1. Cs3Sr2Cl7 in I4/mmm, No. 139: r²SCAN electronic permittivity by r2SCAN 2.38
2. Bi2O2(SeO3) in Cc: r²SCAN electronic permittivity by r2SCAN 5.59
3. Li2MgHfO4 in I-4m2, No. 119: r²SCAN electronic permittivity by r2SCAN 3.59
4. RbBaAlF6 in P6_3mc, No. 186: r²SCAN electronic permittivity by r2SCAN 2.23